r2SCAN on HSE06 geometries run on ordered Hf0.5Zr0.5O2 (space group Pc), S substitutional on O, polar orthorhombic phase, Hf and Zr in alternate (001) planes, charge +1, spin 1/2, on the O site with 2 Hf and 1 Zr at a mean 2.11 Å, about C1 symmetry, nucleus: O with 2 Hf at 2.15 to 2.25 Å and 2 Zr at 2.18 to 2.23 Å, 2.88 Å from the atom with the most spin (remark: this charge is never the stable one) finished: quadrupole coupling eQVzz/h of ¹⁷O = -1.63 MHz, net spin on the atom (in its Voronoi cell) = 0.021 electrons
r2SCAN on HSE06 geometries run on corundum (Al2O3), Zn substitutional on Al complexed with a F substitutional on O, charge +1, spin 1/2, about C1 symmetry, nucleus: O with 3 Al at 1.91 to 2.00 Å, with the most spin finished: quadrupole coupling eQVzz/h of ¹⁷O = -8.74 MHz, net spin on the atom (in its Voronoi cell) = 0.556 electrons
r2SCAN on HSE06 geometries run on monoclinic ZrO2 (space group P21/c), Sc substitutional on Zr complexed with a Nb substitutional on Zr, charge -1, spin 1/2, about C1 symmetry, nucleus: O with 3 Zr at 2.16 to 2.27 Å and 1 Nb at 2.17 Å, 2.17 Å from the atom with the most spin finished: quadrupole coupling eQVzz/h of ¹⁷O = -1.06 MHz, net spin on the atom (in its Voronoi cell) = 0.035 electrons
r2SCAN on HSE06 geometries run on ZnO, Os substitutional on Zn, charge +3, spin 1/2, about Cs symmetry, nucleus: O with 1 Os at 2.02 Å and 3 Zn at 2.06 to 2.08 Å, 2.02 Å from the atom with the most spin finished: quadrupole coupling eQVzz/h of ¹⁷O = -3.63 MHz, net spin on the atom (in its Voronoi cell) = 0.058 electrons
PBEsol on HSE06 geometries run on monoclinic HfO2 (space group P21/c), In on Hf's site next to interstitial Li, charge +1, spin 1/2, about C1 symmetry, nucleus: O with 2 Hf at 2.06 to 2.13 Å, 1 Li at 2.13 Å and 1 In at 2.15 Å, 4.95 Å from the atom with the most spin (remark: the sign means little, as η is near 1) finished: quadrupole coupling eQVzz/h of ¹⁷O = -2.16 MHz
r2SCAN on HSE06 geometries run on hexagonal La2O3 (space group P-3m1), O-site vacancy complexed with a Si substitutional on La, charge +2, spin 1/2, on the O site with 6 La at a mean 2.73 Å, about Cs symmetry, nucleus: O with 4 La at 2.35 to 2.45 Å, 2.35 Å from the atom with the most spin finished: quadrupole coupling eQVzz/h of ¹⁷O = -0.72 MHz, net spin on the atom (in its Voronoi cell) = 0.008 electrons
r2SCAN on HSE06 geometries run on alpha-quartz SiO2 (space group P3221), Al on Si's site next to Ga on Si's site, charge -1, spin 1/2, about C1 symmetry, nucleus: O with 1 Si at 1.58 Å and 1 Al at 1.70 Å, 2.71 Å from the atom with the most spin finished: quadrupole coupling eQVzz/h of ¹⁷O = -3.25 MHz, net spin on the atom (in its Voronoi cell) = 0.037 electrons
r2SCAN on HSE06 geometries run on β-Ga2O3 (space group C2/m), Be on Ga's site next to In on Ga's site, charge 0, spin 1/2, on the Ga site with 4 O at a mean 1.84 Å and the Ga site with 6 O at a mean 2.00 Å, about C1 symmetry, nucleus: O with 3 Ga at 1.85 to 1.94 Å, 2.77 Å from the atom with the most spin finished: quadrupole coupling eQVzz/h of ¹⁷O = 6.71 MHz, net spin on the atom (in its Voronoi cell) = 0.022 electrons
r2SCAN on HSE06 geometries run on cubic Y2O3 (space group Ia-3), Sn on Y's site, charge 0, spin 1/2, on the Y site with 6 O at a mean 2.28 Å, about S6 symmetry, nucleus: O with 3 Y at 2.26 to 2.33 Å and 1 Sn at 2.27 Å, 2.27 Å from the atom with the most spin, mean of 6 alike (remark: this charge is never the stable one) finished: quadrupole coupling eQVzz/h of ¹⁷O = -3.17 MHz, net spin on the atom (in its Voronoi cell) = 0.082 electrons
r2SCAN on HSE06 geometries run on HfSiO4 (space group I41/amd), P on Si's site next to a vacancy of O, charge 0, spin 1/2, about Cs symmetry, nucleus: O with 1 P at 1.61 Å and 2 Hf at 2.25 to 2.31 Å, 2.25 Å from the atom with the most spin (remark: this charge is never the stable one) finished: quadrupole coupling eQVzz/h of ¹⁷O = -4.90 MHz, net spin on the atom (in its Voronoi cell) = 0.004 electrons
r2SCAN on HSE06 geometries run on MgO, Li substitutional on Mg complexed with a Li substitutional on Mg, charge 0, spin 1, about D2h symmetry, nucleus: O with 6 Mg at 2.10 to 2.17 Å, 2.77 Å from the atom with the most spin, mean of 2 alike (remark: HSE06, which gave the structure, may spread the hole too far) finished: quadrupole coupling eQVzz/h of ¹⁷O = -2.36 MHz, net spin on the atom (in its Voronoi cell) = 0.123 electrons